Simulation summary

PET-OMat-S (machine-learned potential) run on K2Na2ZnCd3Bi2Sb2 [Cm] finished: formation energy = -0.29 eV/atom
DFT-HSE06 run on cadmium mercury zinc selenide Cd2HgZn2Se5 [R3m], (11-20) facet, 6.3 Å thick layer finished: γ_surf = 0.29 J/m2
DFT-HSE06 run on cobalt nickel germanide CoNiGe, thin (10-10)-oriented layer, ca. 11 Å thick, in the ordered crystal's own setting, outermost Co sites occupied by Ru finished: mean density of states in a window of roughly ±0.2 eV centred on EF = 0.238 states/eV per atom, electron spin polarization in an energy window around EF = -20.59 %, highest spin magnetic moment among all atomic sites = 1.678 μB
DFT-r2SCAN run on Ti2RuZn [P4/mmm], Ni substituting for Zn, 1 in 8 finished: energy of substitution = 0.04 eV
DFT-r2SCAN run on barium gallium aluminum silicide Ba2Ga3Al4Si [P-4m2] (remark: doubtful) finished: mean density of states in a window of roughly ±0.4 eV centred on EF = 0.203 states/eV per atom
DFT-PBEsol run on Mn2FeGa intermetallic [P4/mmm], neutral missing Mn atom, 32-atom cell, chemical potentials of the pure elements finished: energy of formation = 1.46 eV
DFT-r2SCAN run on Rh7Co2 intermetallic [P-31m], (10-10) facet, 7.9 Å thick layer (remark: not the ground state) finished: E_vac − EF = 4.39 eV
DFT-HSE06 run on lithium beryllium nitride LiBeN [P2_1/c] finished: formation energy = -0.92 eV/atom
DFT-r2SCAN run on Sr2CaIr [Pnma], (010) surface, 4.8 Å film (remark: doubtful) finished: E_vac − EF = 2.60 eV
MS0 run on lithium platinum silicide Li4Pt3Si [R32] finished: mean density of states in a window of roughly ±0.4 eV centred on EF = 0.245 states/eV per atom
DFT-PBEsol run on Pd4Ni2Si7Ge [Cm] finished: mean density of states in a window of roughly ±0.4 eV centred on EF = 0.316 states/eV per atom
DFT-PBEsol run on InGaAsSb [P4mm], (110) facet, 13.4 Å thick layer finished: E_vac − EF = 4.36 eV